* Sb2O2ClBr, isolated sheet, uniaxially strained in-plane by +2.4%, normal to a shortest lattice vector: PBEsol ionization potential (IP) 6.69 eV
* PTeSbSe2, isolated sheet: PBE (remark: doubtful) ionization potential (IP) 4.73 eV
* GaSe, sheet: PBE+D3(BJ) ionization potential (IP) 5.90 eV
* ZrS2, isolated sheet, uniaxial strain ε_xx = -0.75%, x ∥ shortest lattice vector: SCAN ionization potential (IP) 6.78 eV
* CdSnO2, sheet, on the lattice of PbSnO2: PBEsol ionization potential (IP) 4.30 eV
* PbPS3, sheet: PBEsol ionization potential (IP) 6.26 eV
* PtTe2, isolated sheet: r2SCAN ionization potential (IP) 4.95 eV
* GeBi2STe3, isolated sheet, uniaxially strained in-plane by +3%, normal to a shortest lattice vector: LAK (remark: doubtful: the k-points may have missed a band edge, or a crossing of bands) ionization potential (IP) 5.36 eV
* ReWS2Se2, isolated sheet: r2SCAN+D3(BJ)-ATM+SOC (remark: doubtful) ionization potential (IP) 4.32 eV
* GeTe, sheet, +2% biaxial strain in its plane: r2SCAN ionization potential (IP) 4.62 eV
* WS2, isolated sheet, uniaxial strain ε_xx = +1.5%, x ∥ shortest lattice vector: WC ionization potential (IP) 5.77 eV
* MoSe2, isolated sheet: AM05 ionization potential (IP) 5.31 eV
* BiSbTe3, isolated sheet, +3% in-plane biaxial strain: PBE+D3 (remark: doubtful) ionization potential (IP) 4.50 eV
* ZrHfAs2I2, isolated sheet: LDA ionization potential (IP) 4.81 eV
* In6Se5S, isolated sheet, uniaxial strain ε_xx = +1%, x ∥ shortest lattice vector: PBEsol (remark: doubtful) ionization potential (IP) 6.05 eV
* InCuSe2, isolated sheet, at the lattice parameters of CuInTe2: PBE ionization potential (IP) 5.27 eV
* V2O5, sheet, +1.5% uniaxial strain along a shortest lattice vector: PBE ionization potential (IP) 8.76 eV
* GaAuBr4, isolated sheet, at the lattice parameters of AgGaBr4: PBE ionization potential (IP) 5.50 eV
* SnO, sheet, -1.5% uniaxial strain along a shortest lattice vector: LDA ionization potential (IP) 5.69 eV
* Ge2SbAlS5, isolated sheet, -1.6% in-plane biaxial strain: PBE (remark: doubtful) ionization potential (IP) 4.58 eV
* CrPSe4, isolated sheet, at the lattice parameters of CrPS4: PBE ionization potential (IP) 4.97 eV
* WSe2, isolated sheet, +2% in-plane biaxial strain: PBE ionization potential (IP) 5.19 eV
* ordered W0.5Mo0.5S2, isolated sheet: PBE ionization potential (IP) 5.85 eV
* Sc2Te3, isolated sheet: r2SCAN ionization potential (IP) 5.69 eV
* HfSTe, isolated sheet, +1.5% in-plane biaxial strain: r2SCAN (remark: doubtful) ionization potential (IP) 5.89 eV
* VCl3, isolated sheet: r2SCAN ionization potential (IP) 6.45 eV
* HfNBr, isolated sheet: revPBE ionization potential (IP) 6.25 eV
* ZnCaCl4, isolated sheet: PBE ionization potential (IP) 7.94 eV
* ordered In0.75Ga0.25S, isolated sheet, -1% in-plane biaxial strain: PBE+D3 (remark: doubtful) ionization potential (IP) 6.41 eV
* MgGe2O3, isolated sheet: PBE+D3(BJ) ionization potential (IP) 4.71 eV
* ordered W0.5Mo0.5O3, isolated sheet: HSE06 (remark: doubtful) ionization potential (IP) 8.97 eV
* BiSbSeTe2, isolated sheet, uniaxial strain ε_xx = +3%, x ∥ shortest lattice vector: PBEsol ionization potential (IP) 5.23 eV